Calculated properties

Crystal, Space group, Case, Functional, Remark, Result, experimental value
Cu2InGaTe4, I-4, -, phonons at Γ and the response to a field (r²SCAN+rVV10), -, ε_static as supplied to AMSET 13.6; effective PO phonon energy ħω_PO 21 meV, -
tetragonal strontium molybdate, -, -, G0W0 from r²SCAN, -, onset of fast impact ionization (II) by conduction electrons in one-shot GW 9.9 eV; calculated G0W0 quasiparticle gap used in the ionisation rate calculation 6.24 eV; G0W0 onset energy for rapid impact ionization by hot holes 13.9 eV; G0W0 electron lifetime at 15 eV above the CBM 1.36 fs, -
orthorhombic Mn5Co3, Cmmm, -, r2SCAN, -, max. atomic moment 3.41 Bohr magnetons; magnetization 1.67 T; spin polarization ratio at the Fermi energy (absolute value) 87 %, -
CaO3, Aea2, -, r2SCAN, -, magnetization M 0.0 μ_B/atom, -
KMgBO3, P213, -, r2SCAN, -, "κph,a (300 K, r2SCAN BTE) 2.43 W m-1 K-1; lattice thermal cond. κ_latt ∥ b (T = 300 K, r2SCAN, Boltzmann eq.) 2.43 W m-1 K-1; c-axis lattice thermal conductivity at 300 K from the Boltzmann transport equation with r2SCAN 2.43 W m-1 K-1; phonon mean-free-path at a normalised accumulated thermal conductivity of 0.5 at 300 K (Peierls–Boltzmann equation, r²SCAN) 13.6 nm; κL (avg., isotopically pure, 300 K, r2SCAN-BTE) 2.44 W m-1 K-1; proportion of heat-carrying phonon scattering due to four-phonon interactions in an r2SCAN BTE calculation at 300 K 11.7 %", -
hexagonal ordered ScSb0.5P0.5, P6_3/mmc, -, "Meep, on r²SCAN+rVV10", -, extinction ratio of the wire grid at 193 nm 21.4 dB; 193 nm transmittance as a wire-grid polarizer 29 %, -
beta-Sn, I41/amd, (001) surface, r2SCAN, -, work function Φ 4.2 eV, Sn (I41/amd): work function 4.35 eV
hexagonal Sc2TaB6, P6/mmm, -, r2SCAN, -, compression modulus 237 GPa, -
Cu2CdSiTeS3, Pmn21, -, r2SCAN, -, density 4.84 g/cc; formation energy with respect to competing phases 64 meV/atom; energy of cohesion 3.58 eV per atom, -
cubic ordered In0.75Ga0.25Sb, P-43m, -, HSEsol, -, static relative permittivity 16, -
rhombohedral KPt2Se3, R-3m, -, r²SCAN+rVV10, -, V/N 25 Å^3/atom, -
monoclinic Sr2VCl6, P2_1/c, -, HSE06, -, calculated direct band gap 4.45 eV, -
orthorhombic RbMgAlF6, Imma, -, an optimally tuned hybrid with spin-orbit coupling, -, calculated energy band gap 12.7 eV, -
tetragonal Rh2MoO6, P4_2/mnm, -, r2SCAN, -, rigidity modulus 69 GPa; E 189 GPa, -
rutile-type cobalt(II) fluoride, -, temperature: 300, Boltzmann equation in the hybrid HSE06, without scattering by spins, "average lattice thermal conductivity at 300 K from the Boltzmann transport equation (HSE06) 10.16 W m-1 K-1; lowest directional lattice thermal conductivity at 300 K from the Boltzmann transport equation with HSE06 8.30 W m-1 K-1; lattice thermal conductivity anisotropy ratio κ_max/κ_min at 300 K (BTE, HSE06) 1.67", -
(001) orthorhombic LaSbTe surface, Pnma, -, r²SCAN+rVV10, -, surface energy σ 0.8 J/m^2, -
orthorhombic Sr2MgAs2, Ibam, -, r²SCAN+rVV10, -, "κph,a (300 K, r2SCAN BTE) 2.55 W m-1 K-1; lattice thermal cond. κ_latt ∥ b (T = 300 K, r2SCAN, Boltzmann eq.) 2.06 W m-1 K-1; c-axis lattice thermal conductivity at 300 K from the Boltzmann transport equation with r2SCAN 3.28 W m-1 K-1; phonon mean-free-path at a normalised accumulated thermal conductivity of 0.5 at 300 K (Peierls–Boltzmann equation, r²SCAN) 13.6 nm; κL (avg., isotopically pure, 300 K, r2SCAN-BTE) 2.66 W m-1 K-1; proportion of heat-carrying phonon scattering due to four-phonon interactions in an r2SCAN BTE calculation at 300 K 8.4 %", -
Cu2ZrIn, Fm-3m, -, "r²SCAN, with independent particles", -, film extinction coefficient at 365 nm 2.04; refractive index n of the film at 365 nm 3.34, -
cubic In3CrO6, Ia-3, "double counting: following, bands: r2scan, kelvin: 600, wavelength: 633", r²SCAN+DMFT at 600 K with no U on the anions, -, DMFT reflectance at 633 nm 16 %; DMFT absorption coefficient at 633 nm 0.4 per μm; photon energy at α = 5 × 10⁴ cm⁻¹ for an insulator in DMFT 2.9 eV; solar absorptance αs of the 200 nm insulating film (DMFT) 15 %, -
orthorhombic Ni5ZnAl2, Pbam, -, r²SCAN+rVV10, -, V/N 11 Å^3/atom, -
SrMgCl4, P2/c, -, r2SCAN, -, rigidity modulus 16 GPa; E 41 GPa, -
orthorhombic SrAu2GeS4, I222, -, "HSE06, with r²SCAN's spin-orbit correction", -, calculated photodiode band gap 1.43 eV, -
monoclinic Ag2CdSiTe2Se2, C2, -, r2SCAN, -, rigidity modulus 14 GPa; E 39 GPa, -
tetragonal SrPd4Sb2, P4_2/mnm, -, r²SCAN+rVV10, -, density 9.01 g/cc; formation energy with respect to competing phases 29 meV/atom; energy of cohesion 4.27 eV per atom; total density of states (TDOS) at EF 0.45 per eV per atom, -
trigonal Gd2HgO4, P-3m1, temperature: 300, HSE06, without scattering by spins, "largest principal value of the lattice thermal conductivity tensor at 300 K (HSE06, phonon BTE) 5.76 W m-1 K-1; mean lattice contribution to the thermal conductivity at 300 K with all elements monoisotopic (Boltzmann equation, HSE06) 5.67 W m-1 K-1; BTE-calculated a-axis lattice thermal conductivity κL at T = 300 K at the HSE06 level 5.57 W m-1 K-1; lattice contribution to the thermal conductivity along b at 300 K (Boltzmann transport, HSE06 hybrid functional) 5.57 W m-1 K-1; component of the lattice thermal conductivity tensor along c at 300 K (DFT-HSE06, BTE) 5.76 W m-1 K-1", -
triclinic Mg2MnAsO6, P1, -, r²SCAN+U, without scattering by spins, "a-axis lattice thermal conductivity κ_lat at 300 K (r2SCAN+U, phonon BTE) 13.83 W m-1 K-1; lattice thermal conductivity along the b axis at 300 K (BTE, r2SCAN+U) 12.45 W m-1 K-1; phonon thermal conductivity in the c direction at 300 K from the BTE with r2SCAN+U force constants 14.10 W m-1 K-1; phonon thermal conductivity κph in the direction where it is highest, from the Boltzmann equation with r2SCAN+U at 300 K 14.22 W m-1 K-1; r2SCAN+U BTE mean phonon thermal conductivity at 300 K neglecting phonon-isotope scattering 12.79 W m-1 K-1", -
monoclinic Sc2Co3Si5, C2/c, -, r2SCAN, -, V/N 14 Å^3/atom, -
cubic BaLa2O4, Fd-3m, -, r2SCAN, -, magnetization M 0.0 μ_B/atom, -
Ag2GeO3, P212121, -, r2SCAN, -, density 6.50 g/cc; formation energy with respect to competing phases 15 meV/atom; energy of cohesion 4.00 eV per atom, -
cubic ordered Ga0.25Al0.75P, P-43m, -, r2SCAN, -, r2SCAN Boltzmann-transport lattice thermal conductivity κl along the best-conducting direction at 300 K 48.99 W m-1 K-1, -
orthorhombic LaPS, Pnma, -, G0W0 with spin-orbit coupling, -, calculated energy band gap 0.9 eV, -
monoclinic SrCa5O6, C2/m, -, r2SCAN, -, V/N 14 Å^3/atom, -